Task: estimate the RPBE//rev-vdW-DF2 result for the conversion of adsorbed CH2C(O)CHC(CH2)O and adsorbed oxygen into adsorbed CH2C(O)CHC(CH)O and adsorbed OH on Rh(111).
Answer: activation barrier from reactants adsorbed at infinite separation 1.76 eV

Q: What does ωB97M-V/C-PCM//B3LYP-D4 give for Si–Si bond oxidation by H2O2 in water at a SiH2-Si edge site of the H-capped Si10 cage cluster modeling Si(100) (multistep oxidation in 1 M etchant with 3 extra explicit solvent waters) (remark: this method missed its lab check; in ωB97M-V/SMD it lies below a neighboring minimum, so is no barrier from that side)?
A: The Gibbs free energy of the first transition state (Si-O bond formation and 2 H transfers) relative to the separated reactants at 25 °C is 113.4 kJ/mol.

Task: estimate the HSE06 ΔSCF on r2SCAN+rVV10 geometries result for a Cl atom (bonded to Al of the surface) of reacted BCl3 (split into BCl2 (on O) and Cl (on Al)) on amorphous Al2O3 with 7.2 F atoms/nm² (adsorption density 0.90 nm⁻²) (remark: its lab check passed, but had no case like this; one small patch, and a learned potential made the glass; the surface is metastable, as it has a lower form; other products may be lower).
Answer: Cl 2p3/2 binding energy (referenced to the vacuum level of the adsorbate-free surface, calibrated to one measured line) 205.37 eV

Task: estimate the DFT-r2SCAN result for the coherent twin boundary on (111) in cubic InP (indium phosphide) (F-43m, cubic) (rotation twin, with 10×10²⁰ conduction electrons per cubic centimetre) (remark: not checked against measurements).
Answer: fault energy per unit area 9.8 mJ/m²

Q: What does r2SCAN+rVV10 give for a surface N atom (bonded to 3 H and Si; donating an H bond to Cl, donating an H bond to N; level with the adsorbate-free surface's top heavy atom) beside reacted HCl (split into Cl (with no bond to the surface) and H (on N)) on β-Si3N4(0001) with 6.0 NH2 and 6.0 NH per nm² (coverage 0.67 per nm²) (remark: other products may be lower)?
A: The shortest N-H bond distance is 1.02 Å, the maximum N–H bond length is 1.07 Å, the N-Si bond distance is 1.84 Å, the H···N hydrogen-bond length (as donor) is 2.10 Å and the H···Cl hydrogen-bond length (as donor) is 1.93 Å.

Q: What does RPBE on rescaled r2SCAN geometries give for a free-standing 1.22 nm diameter [0001] nanowire of hexagonal Ru (P63/mmc, hexagonal) (37 atoms per period) (remark: functionals differ widely on its moments)?
A: The N(EF) is 1.47 states/(eV atom).

Task: estimate the r2SCAN+rVV10 result for a free-standing (0001) film of 4 cation layers cut from wurtzite (P63mc) AlN (2×2 cell, with 3 × (OH⁻ added on the positive face and H⁺ added on the negative face) per 33 Å² cell) (remark: not checked against measurements).
Answer: ECoN in cation layer 1 (numbered from the positive face of the polarization) 4.7, ECoN in cation layer 2 (numbered from the positive face of the polarization) 4.0, ECoN in cation layer 3 (numbered from the positive face of the polarization) 4.0 and ECoN in cation layer 4 (numbered from the positive face of the polarization) 3.9

Task: estimate the CCSD(T)//PBE0-D3(BJ) result for the gas-phase reaction GaF2Cl → GaFCl + F (remark: not checked against measurements).
Answer: bond dissociation enthalpy at 298 K 509.2 kJ/mol

Q: What does ωB97M-V//PBE0-D3(BJ) give for the gas-phase reaction Si(OMe)3(OEt) → SiH(OMe)3 + MeCHO (remark: not checked against measurements)?
A: The single-step barrier height in enthalpy at 298 K is 302.0 kJ/mol, the one-step free-energy barrier, ΔG‡, at T = 298 K and p = 1 bar is 307 kJ/mol, the one-step free-energy barrier, ΔG‡, at T = 500 K and p = 1 bar is 309 kJ/mol and the one-step free-energy barrier, ΔG‡, at T = 700 K and p = 1 bar is 310 kJ/mol.

Q: What does DFT-r2SCAN give for tetragonal Pd5ZnP (palladium zinc phosphide) (P4/mmm, tetragonal) (at the r2SCAN equilibrium geometry)?
A: The ρ₀λ product along a (constant mean free path approximation) is 17.5 ×10⁻¹⁶ Ω m², the c-axis ρ₀λ figure of merit in the constant-mean-free-path approximation is 12.2 ×10⁻¹⁶ Ω m² and the ρλ (constant λ, from direction-averaged σ) is 15.2 ×10⁻¹⁶ Ω m².

Task: estimate the r2SCAN + Landauer transport result for the (122) twin boundary in C54 TiSi2 (with a the shortest axis and c the longest) (remark: this method missed its lab check on pure metals' clean boundaries).
Answer: specific resistance (resistance × area) 1.66 fΩ m², average electron reflection coefficient 51.1 % and area-normalised Landauer conductance, G/A 0.3077 ×10¹⁵ S/m²

Q: What does harmonic transition-state theory on RPBE//rev-vdW-DF2 give for the reaction Ir(acac)(CO)2* → Ir(CH3C(O)CC(CH3)O)(CO)2* + H* on Ir(111) precovered with 7.4 Si per nm² (1.61 nm² cell, acac: acetylacetonate) (remark: may be too fast, as any rise to the separated fragments isn't counted)?
A: The decadic logarithm of the forward rate coefficient in s⁻¹ at 200 °C is 0.9, the decadic logarithm of the forward rate coefficient in s⁻¹ at 300 °C is 3.2, the decadic logarithm of the forward rate coefficient in s⁻¹ at 400 °C is 4.9 and the common logarithm of the reaction probability per molecule striking the surface from the gas at 300 °C is -11.8.

Q: What does B3LYP-D4/C-PCM give for the fifth intermediate in the aqueous cleavage of the Si-N bond of Si(NH2)2F-NHSiH3 (a cluster model of silicon nitride) by H3PO4 (4 further explicit waters, etchant at 1 mol/L, associative path; at this point: adduct)?
A: The Si–N_LG distance (LG: leaving group) is 1.947 Å.

Q: What does r2SCAN+rVV10 give for polar orthorhombic (Pca21) HfO2 with Be on 3.12% of the cation sites and compensating vacancies on 1.56% of the O sites (stress-free, one quasi-random Hf31BeO63 cell, uniform polarization reversal through the tetragonal structure) (remark: the tetragonal structure is distorted)?
A: The volume per cation at the transition state is 33.30 Å^3 and the calculated VBM–CBM gap (at the transition state) is 4.82 eV.

Task: estimate the CCSD(T)//PBE0-D3(BJ) result for the gas-phase reaction AlMe2Cl → AlMeCl + Me (remark: not checked against measurements).
Answer: bond dissociation enthalpy at 298 K 345.3 kJ/mol

Q: What does r2SCAN+rVV10//rev-vdW-DF2 give for cyclo[C(CH)CCHCHCH]* on Si-terminated PtSi(011) (lattice axes b < a < c) (remark: the same calculation in rev-vdW-DF2 missed its lab check)?
A: The ΔE_form (ref. CH4(g) and H2(g)) is 7.34 eV.